First-principles data

We ran PET-OMat-S+D3(BJ) (machine-learned potential) on β-KrF2 (remark: doubtful: it relaxed to a cell whose proportions differ from the given one's by over 8%) and found that its lowest optical phonon at the zone centre (negative if imaginary) is -44.67 cm⁻¹. When HfSn4S8Se2 in C2/m ((001) in-plane biaxial strain of +3%) is calculated with SevenNet-l3i5+D3(BJ) (machine-learned potential), the energy relative to the unstrained cell is 7.749 meV/atom and the mean in-plane stress, positive in tension is 1.645 GPa. When Si8Ge3C3Sn2 in Pm is calculated with PET-MAD-S 1.6 (machine-learned potential), the volume is 17.9 Å³ per atom. We ran HSE06 on Ba2SnBi2 in Cmc21 and found that its energy of formation is -0.82 eV per atom. When CaSO4 in I41/a is calculated with r2SCAN, the energy of formation is -2.39 eV per atom. When CaSO4 (insoluble anhydrite, Cmcm) is measured, the formation enthalpy is -1434.1 kJ/mol, or -2.4773 eV/atom (298.15 K). We ran MACE-MPA-0 (machine-learned potential) on Cu3P in Pm-3m (remark: doubtful: the cell is unstable against strain in DFT) and found that its elastic constant C11 is 172.8 GPa, its elastic constant C12 is 10.30 GPa and its elastic constant C44 is -3.47 GPa. We ran MS2 on CsCl-type CoSi in Pm-3m and found that its net moment is 0.47 μB per atom. When GaB2As3 in Imm2 is calculated with PBEsol, the volume is 16.2 Å³ per atom. We ran BEEF-vdW on P9Se4S2 in P-1 (remark: doubtful: it includes the strain energy of another functional's geometry) and found that its energy of formation is 0.06 eV per atom. When Mo3Se2S2Te2 in Cm (P = 3 GPa) is calculated with r2SCAN+rVV10, the lattice constant a is 12.86 Å, the lattice constant b is 3.310 Å, the lattice constant c is 9.956 Å, the density is 7.027 g/cm³, the mean distance to the nearest neighbour is 2.493 Å and the shortest distance from S to its first shell of neighbours is 2.399 Å. When SiCl2F3At in Cmce (P = 0.5 GPa) is calculated with r2SCAN+D3(BJ), the volume is 22.3 Å³ per atom. When TiVGe4 in F222 is calculated with optB88-vdW, the density of states within about 0.2 eV of the Fermi level is 0.461 states/eV per atom. When WMo7 in Fm-3m is calculated with PBEsol, the volume is 15.6 Å³ per atom. When hcp Cd in P63/mmc (P = 3 GPa) is calculated with PBEsol (remark: without LO-TO splitting), the top optical phonon is 131 cm⁻¹. When Sc5Ag4Sn in P4/mmm is calculated with r2SCAN, the density is 6.266 g/cm³, the mean distance to the nearest neighbour is 2.969 Å, the lattice constant a is 3.448 Å, the lattice constant c is 17.28 Å and the mean distance from the Sn site to its 14 nearest neighbours is 3.269 Å. We ran DD-r2SCANH on IBr3 in P-1 (P = 2 GPa) and found that its calculated band gap is 2.01 eV. We ran r2SCAN on MgLa2FeSe6 in R-3 and found that its density of states within about 0.2 eV of the Fermi level is 0.310 states/eV per atom, its spin polarisation near the Fermi level is 40.09 % and its largest spin moment on one atom is 3.517 μB. When CsRbK2Ca4P4 in I4mm is calculated with PBEsol, the mean electron mass is 0.28 electron masses. When Zr6GeSb2 in P-62m (P-62m ordering, 50% unlike pairs) is calculated with r2SCAN, the volume is 21.9 Å³ per atom. We ran PBEsol+SOC on Cs2NpCl6 in Fm-3m and found that its largest spin moment on one atom is 2.743 μB and its largest orbital moment on one atom, in size is 3.868 μB. When CaPb2Te3 in I4/mmm is calculated with r2SCAN, the mean electron mass is 0.17 electron masses. We ran GAM on Y3Ni2MnAl3 in P-62m (spins up-up-down) and found that its net moment is 0.13 μB per atom. We ran HSE06 on Cr2SSe2 in R-3m and found that its net moment is 1.20 μB per atom. When VCo5Al2 in R-3m is calculated with PBEsol (remark: doubtful), the volume is 11.2 Å³ per atom.